DFT-r2SCAN gives the (001) face of triclinic Sn5O2(PO4)2 in No. 2 (terminated by O over O and P) an isotropic surface stress f (tensile positive) of 0.2 N/m. DFT-r2SCAN gives the (11-20) face of rhombohedral ordered Hg0.5Cd0.5O in No. 166 (terminated by HgCdO2 over HgCdO2) an isotropic surface stress f (tensile positive) of 0.4 N/m. DFT-r2SCAN predicts that the (001) surface of Au2InSn in Pmmn (ending in In over 2 Au) has an isotropic surface stress f (tensile positive) of -0.2 N/m. DFT-r2SCAN predicts that the (001) face of orthorhombic La2RhN3 in No. 71 (terminated by N over La) has an isotropic surface stress f (tensile positive) of 3.9 N/m. r²SCAN+U+rVV10 gives the (100) face of monoclinic CoC2O4·2H2O in No. 15 (terminated by H over O) an isotropic surface stress f (tensile positive) of 0.1 N/m. r²SCAN+rVV10 predicts that the (110) face of orthorhombic Ba3Sb2O in No. 55 (terminated by Ba over O) has an isotropic surface stress f (tensile positive) of 0.6 N/m. DFT-r2SCAN gives the (0001) face of hexagonal Zr5Al4 in No. 193 (terminated by half a plane of Zr2Al over Zr3Al3) an isotropic surface stress f (tensile positive) of 1.5 N/m. DFT-r2SCAN predicts that the (010) face of monoclinic silver metaborate (AgBO2) in No. 9 (terminated by Ag over O) has an isotropic surface stress f (tensile positive) of 0.3 N/m.